Calculated properties

- AuBi2Te (gold bismuth telluride) in R-3m, (11-20) surface, 6.3 Å thick film: SOGGA surface energy 0.5 J/m2
- NiCu intermetallic in C2/m, (001) surface, 12.7 Å thick film: vdW-DF-cx net magnetic moment 0.1 μB/atom
- CdAt3 in C2, Br substituting for At (site 1 of 4), 1 in 24: r2SCAN+rVV10 (remark: doubtful: it includes the strain energy of another functional's geometry) substitution energy -0.6 eV
- In3BiTe4 (indium bismuth telluride) in Pmmn, Pb_{In} center (site 2 of 2), substituted fraction x = 1/12: GGA-PBEsol density of states within about 0.4 eV of the Fermi level 0.451 states/eV per atom
- Ca4ZnO5 (calcium zinc oxide) in I4, (100) surface, 11.0 Å thick film: MS1 electron affinity 1.3 eV
- MnP-type WP in Pnma, (110) surface, 8.4 Å film: GGA-PBEsol work function 4.7 eV
- CaTlSbCl6 in P312, (11-20) surface, 14.0 Å thick film: HSEsol electron affinity 3.2 eV
- Ba7SrS8 (barium strontium sulfide) in P-6m2: GGA-PBEsol formation energy -2.1 eV/atom
- La3Ti2N6 (lanthanum titanium nitride) in I4/mmm, (101) surface, 11.6 Å thick film: r2SCAN+SOC calculated band gap 0.0 eV
- Ga7AsSb6 in Imm2, Ge_{Ga} center (site 3 of 4), substituted fraction x = 1/14: r²SCAN lattice constant a 4.316 Å, lattice constant b 30.14 Å, lattice constant c 6.075 Å, mean distance from the doped site to its 4 nearest neighbours 2.694 Å, change in volume per atom 1.174 %
- Ir7Rh2 in P-31m, (11-20) surface, 7.0 Å film: HSE calculated band gap 0.0 eV
- RhAl8 intermetallic in I4/mmm, (100) surface, 12.6 Å thick film: r2SCAN+SOC density of states within about 0.2 eV of the Fermi level 0.426 states/eV per atom
- ScAlGe (scandium aluminum germanide) in P4/nmm, (100) surface, 7.7 Å thick film: HISS (remark: doubtful: it includes the strain energy of another functional's geometry) surface energy 1.2 J/m2
- Mg3Hf2 intermetallic in R-3m, (11-20) surface, 9.5 Å thick film: GGA-PBEsol density of states within about 0.2 eV of the Fermi level 0.772 states/eV per atom
- NbPt12Zn3 intermetallic in P4/mmm, Ga_{Pt} center (site 2 of 5), substituted fraction x = 1/24: r2SCAN+rVV10 density of states within about 0.4 eV of the Fermi level 0.565 states/eV per atom
- Ba3Hf2ZrO9 (barium hafnium zirconium oxide) in P-3m1, N_{O} center (next to 1 Hf and 1 Zr), substituted fraction x = 1/18: N12-SX net spin moment of the cell 1 μB
- InAlBi2 intermetallic in I-42d: r²SCAN volume 35 Å³/atom
- PbSnPo2 in R-3m: HSE lattice constant a 4.642 Å, lattice constant c 22.79 Å, density 8.711 g/cm³, mean distance to the nearest neighbour 3.269 Å, shortest distance between two atoms 3.253 Å
- Si8CGe7 in Pmm2, Ga_{Si} center (site 4 of 6), substituted fraction x = 1/16: r²SCAN lattice constant a 3.817 Å, lattice constant b 7.666 Å, lattice constant c 10.81 Å, mean distance from the doped site to its 4 nearest neighbours 2.374 Å, change in volume per atom 0.313 %
- MgLa2FeSe6 (magnesium lanthanum iron selenide) in R-3: HSE net magnetic moment 0.1 μB/atom
- Ti2ZnN in P63/mmc, Cr substituting for Zn, 1 in 8: GGA-PBEsol substitution energy 1.5 eV
- wolframite-type InVO4 in P2/c, Pb substituting for In, 1 in 4: GGA-PBEsol calculated widest gap near the Fermi level 0.794 eV, calculated gap between filled and empty levels 0.000 eV
- LaMnSbO6 in P312: GGA-PBEsol (remark: doubtful) hole mass (harmonic mean over directions) 3.497 m_e
- TaNiSi in R-3m: MACE-MPA-0 (machine-learned potential) (remark: without LO-TO splitting) highest zone-center phonon frequency 310 cm-1